Computed values

Mg at the Σ5 (001) twist GB in fcc Ir, most stable site, solute coverage of 1 atom per 0.74 nm² by DFT-r2SCAN => minimum Mg-Ir distance from the solute 2.78 Å, q_Bader of the Mg solute 1.65 e, Voronoi volume of the Mg solute 16.2 Å3